{"formula": "Hf3Zr2VN6", "sg": "P4mm", "xc": "PBEsol+DMFT", "remark": "not the ground state", "largest local d moment surviving at long times in the paramagnet [μB]": 2.131, "largest instantaneous d-shell moment m_inst [μB]": 2.503}
{"formula": "calcium tin telluride (CaSn₂Te₃)", "sg": "P-3m1", "case": "(11-20) face, film thickness 6.7 Å", "xc": "HSE06", "CBM depth below vacuum [eV]": 3.9}
{"formula": "Y-Co-Al compound YCoAl₂", "case": "thin film exposing the (001) face, around 14 angstroms thick, outermost aluminum swapped out for gallium", "xc": "HISS", "calculated energy gap [eV]": 0.0}
{"formula": "HgAl₂SeTe₃", "sg": "P1", "case": "neutral antisite Se on the Te sublattice (site 1 of 3), 35-atom supercell, referenced to the pure elements", "xc": "SevenNet-l3i5 (machine-learned potential)", "energy of formation [eV]": -0.5}
{"formula": "CuAlSSe(010) surface", "sg": "Cc", "case": "film thickness 7.6 Å", "xc": "HSE06", "CBM depth below vacuum [eV]": 3.4}
{"formula": "Sc-Pt-Sn compound ScPtSn", "case": "thin film exposing the (110) face, around 9 angstroms thick, outermost platinum swapped out for nickel", "xc": "GGA-PBEsol", "average nearest-neighbor distance ⟨d_NN⟩ [Å]": 2.552, "z_max − z_min of the atomic positions [Å]": 6.420, "nearest-neighbor distance between a substituted site and the rest of the film [Å]": 2.477}
{"formula": "Mg-La-Al compound MgLa₃Al", "sg": "Cmcm", "case": "(001) face, film thickness 5.4 Å", "xc": "HSE06", "work function Φ [eV]": 3.1}
{"formula": "Mg6In2N", "sg": "Fm-3m", "case": "(111) surface, 5.1 Å film", "xc": "GGA-PBEsol", "work function Φ [eV]": 3.9}
{"formula": "Hf₂TiS₅Se", "sg": "Cm", "xc": "SCAN+rVV10", "reciprocal of the direction-averaged inverse hole effective mass [m₀]": 0.303}
{"formula": "Hf₃Zr₂C₂N₃(110) surface", "sg": "I4mm", "case": "film thickness 6.8 Å", "xc": "HSE06", "remark": "doubtful: it includes the strain energy of another functional's geometry", "γ_surf [J m⁻²]": 1.7}
{"formula": "Sr-Mg-In compound Sr₂MgIn₇", "sg": "P-4m2", "case": "neutral interstitial Ar, 30-atom supercell, referenced to the pure elements", "xc": "HSE06", "remark": "doubtful: it includes the strain energy of another functional's geometry", "energy of formation [eV]": 3.2}
{"formula": "Hf-Zr-Fe compound HfZr₂Fe", "sg": "Cmc2₁", "xc": "GGA-PBEsol", "mean density of states in a window of roughly ±0.4 eV centred on E_F [states/eV per atom]": 1.208, "energy relative to the composition-weighted average of Zr₃Fe and Hf₃Fe in their Cmcm forms [meV per atom]": -2.283}
{"formula": "K₃Na₃As₂PH₃", "sg": "R3", "xc": "GGA-PBEsol", "K_0 [GPa]": 18}
{"formula": "manganese nickel selenide (MnNiSe₂)", "sg": "P-3m1", "case": "neutral antisite Se on the Ni sublattice, 36-atom supercell", "xc": "PBEsol+DMFT", "largest local d moment surviving at long times in the paramagnet [μB]": 4.201, "largest instantaneous d-shell moment m_inst [μB]": 4.279}
{"formula": "tungsten ruthenium iridium oxide (WRuIr₂O₈)", "sg": "Cmm2", "case": "neutral O monovacancy (site 2 of 4), 24-atom supercell", "xc": "r²SCAN", "average displacement of first-nearest-neighbor atoms away from the defect site [Å]": -0.144, "maximum atomic displacement in the host lattice [Å]": 0.225}
{"formula": "W5RuIr4", "sg": "P4/mmm", "xc": "GGA-PBEsol", "C33 [GPa]": 597.4, "C44 [GPa]": 236.6, "ν (Hill average)": 0.266, "longitudinal sound speed in the polycrystalline material [km/s]": 5.545, "shear sound speed (polycrystalline) [km/s]": 3.131, "Debye temperature Θ_D from the average sound velocity [K]": 423.4}